Computed values

AlGaN$_2$ (R3m) by HSE12s → lowest optical phonon at the zone centre (negative if imaginary) 121.7 cm⁻¹
GaNi$_2$Mn (P4/mmm), with the lattice vectors of MnIr$_2$Ga by SevenNet-0 (machine-learned potential) (remark: doubtful: it relaxed to a cell whose proportions differ from the given one's by over 8%) → lowest optical phonon at the zone centre (negative if imaginary) 43.78 cm⁻¹
PbSnSe2 (P4/mmm), -1.6% biaxial strain in the (001) plane by DFT-PBEsol → lowest optical phonon at the zone centre (negative if imaginary) -27.76 cm⁻¹
Nb2VMn3 (P4/mmm), +2% biaxial strain in the (110) plane by DFT-r2SCAN → lowest optical phonon at the zone centre (negative if imaginary) 98.99 cm⁻¹
h-BN, +3.6% [11$\bar{2}$0]/[0001] shear strain by rVV10 → lowest optical phonon at the zone centre (negative if imaginary) 45.35 cm⁻¹
Ga$_2$AsSb (P$\bar{4}$m2) by DFT-PBEsol → lowest optical phonon at the zone centre (negative if imaginary) 45.14 cm⁻¹, mean lattice thermal conductivity at 300 K 17.23 W/(m K), lattice thermal conductivity across the c axis at 300 K 18.10 W/(m K), lattice thermal conductivity along the c axis at 300 K 15.49 W/(m K), mean lattice thermal conductivity at 300 K with a single isotope of each element 17.52 W/(m K)
OsScNaH$_6$ (F$\bar{4}$3m) by DFT-PBEsol → lowest optical phonon at the zone centre (negative if imaginary) 173.2 cm⁻¹, mean electronic relative permittivity 6.445, long-wavelength refractive index (mean over directions) 2.539, birefringence (extraordinary less ordinary index) 0.000
Cr$_2$TiSiC$_4$ (P3m1) by DFT-HSE06 → lowest optical phonon at the zone centre (negative if imaginary) 130.3 cm⁻¹
TlPS2Se2 (P1), on the lattice of InPS2Se2 by DFT-r2SCAN → lowest optical phonon at the zone centre (negative if imaginary) 55.25 cm⁻¹, mean electronic relative permittivity 7.460, long-wavelength refractive index (mean over directions) 2.731
AlNaSe$_2$ (C2/c), +1.6% equibiaxial strain in (001), other strain components zero by DFT-HSE06 → lowest optical phonon at the zone centre (negative if imaginary) 53.88 cm⁻¹
ZrPtPdZn (I-4m2) by PET-OMat-S (machine-learned potential) → lowest optical phonon at the zone centre (negative if imaginary) 99.67 cm⁻¹
In2Al5As5Bi2 (R3m) by DFT-r2SCAN → lowest optical phonon at the zone centre (negative if imaginary) 25.02 cm⁻¹, mean lattice thermal conductivity at 300 K 11.67 W/(m K), lattice thermal conductivity across the c axis at 300 K 14.11 W/(m K), lattice thermal conductivity along the c axis at 300 K 6.798 W/(m K), mean lattice thermal conductivity at 300 K with a single isotope of each element 11.68 W/(m K)
LiZrRhSi (F-43m) by DFT-PBEsol → lowest optical phonon at the zone centre (negative if imaginary) 212.1 cm⁻¹, mean electronic relative permittivity 17.32, mean lattice thermal conductivity at 300 K 13.46 W/(m K), mean lattice thermal conductivity at 300 K with a single isotope of each element 13.82 W/(m K), long-wavelength refractive index (mean over directions) 4.162, birefringence (extraordinary less ordinary index) 0.000
In2Al3As2Sb3 (R3m), on the lattice of In2Ga3As2Sb3 by DFT-r2SCAN → lowest optical phonon at the zone centre (negative if imaginary) 32.41 cm⁻¹
NbBiO$_4$ (Cmc2$_1$), uniaxial [010] strain of +2.25% by DFT-r2SCAN → lowest optical phonon at the zone centre (negative if imaginary) -97.17 cm⁻¹, mean electronic relative permittivity 5.835, long-wavelength refractive index (mean over directions) 2.416
CaPdPtGa2 (I-4m2) by DFT-PBEsol → lowest optical phonon at the zone centre (negative if imaginary) 110.0 cm⁻¹, resistivity from phonons at 300 K (in the basal plane) 22.36 μΩ cm, resistivity from phonons at 300 K (along c) 14.34 μΩ cm, electron-phonon coupling constant λ 0.344, electrons' mean free path at 300 K 8.500 nm
HgCd$_2$S$_2$Te (Imm2), +3% equibiaxial strain in (010), other strain components zero by DFT-r2SCAN → lowest optical phonon at the zone centre (negative if imaginary) 30.55 cm⁻¹
LiAgAl2Se4 (I-42m) by DFT-PBEsol → lowest optical phonon at the zone centre (negative if imaginary) 53.74 cm⁻¹, mean electronic relative permittivity 6.083, long-wavelength refractive index (mean over directions) 2.466, birefringence (extraordinary less ordinary index) 0.016
Zn$_2$AuCaSi (I4mm), uniaxial [100] strain of -3.6% by DFT-r2SCAN → lowest optical phonon at the zone centre (negative if imaginary) 90.98 cm⁻¹
AlMoTi$_2$N$_2$ (Imm2), under 16 GPa by DFT-PBEsol → lowest optical phonon at the zone centre (negative if imaginary) 168.7 cm⁻¹
GaInKNaF$_6$ (F$\bar{4}$3m), +1.5% [001]/[110] shear strain by DFT-HSE06 → lowest optical phonon at the zone centre (negative if imaginary) 28.41 cm⁻¹
Al$_4$ScP$_5$ (I$\bar{4}$), with the lattice vectors of ScAl$_4$As$_5$ by DFT-HSE06 → lowest optical phonon at the zone centre (negative if imaginary) 147.7 cm⁻¹
Au$_5$Sr (F$\bar{4}$3m) by PET-MAD-S 1.6 (machine-learned potential) → lowest optical phonon at the zone centre (negative if imaginary) 38.25 cm⁻¹
CdZn$_3$Sr$_2$O$_6$ (C2) by SevenNet-l3i5 (machine-learned potential) → lowest optical phonon at the zone centre (negative if imaginary) 34.78 cm⁻¹